Calculated properties

r2SCAN on HSE06 geometries run on wurtzite aluminum nitride, (Be_Al–C_N) defect complex, charge +1, spin 1/2, about Cs symmetry, nucleus: Al with 4 N at 1.87 to 2.02 Å, 3.0 Å from the atom with the most spin, mean of 2 alike (remark: this charge is never the stable one) finished: aluminum-27 nuclear quadrupole coupling eQV_zz/h = 9.06 MHz, integrated spin magnetization in the atom's Voronoi volume = 0.017 electrons
PBEsol on HSE06 geometries run on θ-Al2O3 (space group C2/m), Mg on Al's site next to interstitial H, charge +1, spin 1/2, on the Al site with 6 O at a mean 1.93 Å, about C1 symmetry, nucleus: Al with 6 O at 1.87 to 1.98 Å, 1.98 Å from the atom with the most spin (remark: HSE06, which gave the structure, may spread the hole too far) finished: aluminum-27 nuclear quadrupole coupling eQV_zz/h = 3.32 MHz, integrated spin magnetization in the atom's Voronoi volume = -0.004 electrons